Computed values

Calculations on ZrPdP (Pnma) with DFT-r2SCAN yield a Bader partial charge averaged over Zr sites of 1.60 e, a Bader partial charge averaged over Pd sites of -0.49 e and a Bader partial charge averaged over P sites of -1.11 e.
With r2SCAN+rVV10, we obtain for C3H4Cl2N4O4 (Cc, monoclinic) a Bader partial charge averaged over C sites of 0.72 e, a Bader partial charge averaged over H sites of 0.17 e, a Bader partial charge averaged over O sites of -0.43 e, a Bader partial charge averaged over N sites of -0.27 e and a Bader partial charge averaged over Cl sites of -0.02 e.
Calculations on Zn4Ga (C2/m) with DFT-r2SCAN yield a Bader partial charge averaged over Zn sites of 0.02 e and a Bader partial charge averaged over Ga sites of -0.09 e.
With r2SCAN+U, we obtain for PuTiF7 (P21, monoclinic) a Bader partial charge averaged over Pu sites of 2.43 e, a Bader partial charge averaged over Ti sites of 2.60 e and a Bader partial charge averaged over F sites of -0.72 e.
With DFT-r2SCAN, we obtain for Cu6Zn5In (Cmmm, orthorhombic) a Bader partial charge averaged over Cu sites of -0.19 e, a Bader partial charge averaged over Zn sites of 0.17 e and a Bader partial charge averaged over In sites of 0.25 e.
Calculations on AgV2O6H (C2/c, monoclinic) with DFT-r2SCAN yield a Bader partial charge averaged over Ag sites of 0.81 e, a Bader partial charge averaged over V sites of 2.29 e, a Bader partial charge averaged over O sites of -1.01 e and a Bader partial charge averaged over H sites of 0.67 e.
With r2SCAN+rVV10, we obtain for AgTeO2F (P21/m, monoclinic) a Bader partial charge averaged over Ag sites of 0.76 e, a Bader partial charge averaged over Te sites of 2.38 e, a Bader partial charge averaged over O sites of -1.19 e and a Bader partial charge averaged over F sites of -0.76 e.
Calculations on Ti3AuO (Cmcm) with DFT-r2SCAN yield a Bader partial charge averaged over Ti sites of 1.23 e, a Bader partial charge averaged over Au sites of -2.15 e and a Bader partial charge averaged over O sites of -1.53 e.
With DFT-r2SCAN, we obtain for Ta6MnRu5 (Immm, orthorhombic) a Bader partial charge averaged over Ta sites of 1.09 e, a Bader partial charge averaged over Mn sites of -0.41 e and a Bader partial charge averaged over Ru sites of -1.22 e.
With DFT-r2SCAN, we obtain for MgAlSi (Pnma, orthorhombic) a Bader partial charge averaged over Mg sites of 1.57 e, a Bader partial charge averaged over Al sites of 1.34 e and a Bader partial charge averaged over Si sites of -2.92 e.
With DFT-r2SCAN, we obtain for Ca2Zn6Sn3 (P-62m, hexagonal) a Bader partial charge averaged over Ca sites of 1.40 e, a Bader partial charge averaged over Zn sites of -0.05 e and a Bader partial charge averaged over Sn sites of -0.83 e.
Calculations on La5CoRe3O16 (P-1) with r2SCAN+U yield a Bader partial charge averaged over La sites of 2.20 e, a Bader partial charge averaged over Co sites of 1.40 e, a Bader partial charge averaged over Re sites of 2.44 e and a Bader partial charge averaged over O sites of -1.23 e.
Calculations on Ni2InGeO6 (P1, triclinic) with r2SCAN+U yield a Bader partial charge averaged over Ni sites of 1.39 e, a Bader partial charge averaged over In sites of 1.99 e, a Bader partial charge averaged over Ge sites of 2.51 e and a Bader partial charge averaged over O sites of -1.21 e.
Calculations on SrGaAl3 (I4mm) with DFT-r2SCAN yield a Bader partial charge averaged over Sr sites of 1.34 e, a Bader partial charge averaged over Ga sites of -1.96 e and a Bader partial charge averaged over Al sites of 0.21 e.
With DFT-r2SCAN, we obtain for WMo5Rh6 (Cmmm) a Bader partial charge averaged over W sites of 0.71 e, a Bader partial charge averaged over Mo sites of 0.68 e and a Bader partial charge averaged over Rh sites of -0.68 e.
Calculations on CuAsO3 (R-3, rhombohedral) with DFT-r2SCAN yield a Bader partial charge averaged over Cu sites of 0.84 e, a Bader partial charge averaged over As sites of 2.72 e and a Bader partial charge averaged over O sites of -1.18 e.
Calculations on La2Pd3AuAl4 (P-4m2, tetragonal) with DFT-r2SCAN yield a Bader partial charge averaged over La sites of 1.57 e, a Bader partial charge averaged over Pd sites of -2.24 e, a Bader partial charge averaged over Au sites of -1.97 e and a Bader partial charge averaged over Al sites of 1.39 e.
With DFT-r2SCAN, we obtain for AgSF (P-1) a Bader partial charge averaged over Ag sites of 0.79 e, a Bader partial charge averaged over S sites of -0.04 e and a Bader partial charge averaged over F sites of -0.76 e.
Calculations on C9H10NO9Sm (P-1, triclinic) with r2SCAN+rVV10 yield a Bader partial charge averaged over N sites of -1.33 e, a Bader partial charge averaged over H sites of 0.35 e, a Bader partial charge averaged over Sm sites of 2.34 e, a Bader partial charge averaged over C sites of 0.78 e and a Bader partial charge averaged over O sites of -1.27 e.
With DFT-r2SCAN, we obtain for LaPt4Zn (P-6m2, hexagonal) a Bader partial charge averaged over La sites of 1.76 e, a Bader partial charge averaged over Pt sites of -0.55 e and a Bader partial charge averaged over Zn sites of 0.45 e.
Calculations on LaYMg6 (P-6m2) with DFT-r2SCAN yield a Bader partial charge averaged over La sites of 0.59 e, a Bader partial charge averaged over Y sites of 1.09 e and a Bader partial charge averaged over Mg sites of -0.28 e.
With DFT-r2SCAN, we obtain for Ta4AlSiC2 (P-6m2, hexagonal) a Bader partial charge averaged over Ta sites of 1.25 e, a Bader partial charge averaged over Al sites of -0.12 e, a Bader partial charge averaged over Si sites of -0.93 e and a Bader partial charge averaged over C sites of -1.97 e.
Calculations on Sr3P2 (strontium phosphide) (Ia-3, cubic) with r2SCAN+rVV10 yield a Bader partial charge averaged over Sr sites of 1.41 e and a Bader partial charge averaged over P sites of -2.12 e.
Calculations on TlAgThCl6 (P-31c, trigonal) with r2SCAN+rVV10 yield a Bader partial charge averaged over Tl sites of 0.79 e, a Bader partial charge averaged over Ag sites of 0.63 e, a Bader partial charge averaged over Th sites of 2.63 e and a Bader partial charge averaged over Cl sites of -0.67 e.